Simulation summary

Formula & Symmetry & System & Method & Remark & Result \\
\hline
2H-aluminum nitride & - & Sc–vacancy defect pair (Sc_Al–V_N), lowest-energy configuration for each charge state & DD-r²SCAN & not checked against measurements & lowest principal value of the force dipole tensor at defect charge q = 0 (positive when it dilates the crystal) 1.0 eV; middle principal value of the elastic dipole tensor Pij at q = 0 (positive = expands the crystal) 7.0 eV; P1 in the 0 charge state (elastic dipole principal values ordered P1 ≥ P2 ≥ P3, positive for dilatation of the crystal) 12.7 eV \\
HZO (HfZrO4) & Pc & Sr–vacancy defect pair (Sr_Hf–V_O), alloy with ordered site occupancies, energetically preferred defect structure taken separately for each charge & HSE & the supercell may bias an open shell's anisotropy; not checked against measurements & lowest eigenvalue of the elastic dipole tensor in charge state -1, with the Fermi level at the VBM (positive for lattice expansion) 9.5 eV; middle of the three eigenvalues of the elastic dipole P, charge state q = -1, Fermi level pinned at the VBM, P > 0 for expansion 13.5 eV; largest principal value of the elastic dipole tensor in charge state -1 with the Fermi level at the VBM (positive for lattice expansion) 16.3 eV \\
wurtzite gallium(III) nitride & - & As–P defect pair (As_N–P_N), lowest-energy configuration for each charge state & HSE & not checked against measurements & lowest eigenvalue of the elastic dipole tensor in charge state +2, with the Fermi level at the VBM (positive for lattice expansion) 20.8 eV; middle of the three eigenvalues of the elastic dipole P, charge state q = +2, Fermi level pinned at the VBM, P > 0 for expansion 43.4 eV; largest principal value of the elastic dipole tensor in charge state +2 with the Fermi level at the VBM (positive for lattice expansion) 46.6 eV \\